First-principles data

At the RPBE//rev-vdW-DF2 level, the reaction Ru(cymene)(tmm)* → Ru(cyclo[C(CH(CH3)2)CHCHC(CH2)CHCH])(tmm)* + H* on Ru(0001) precovered with 7.5 O per nm² (1.59 nm² cell, cymene: p-cymene, tmm: trimethylenemethane) (remark: the barrier may be too high, as the path starts above the reactants' lowest state; any barrier to entering the layer is left out) shows an apparent activation energy relative to the gas-phase reactant of 2.11 eV.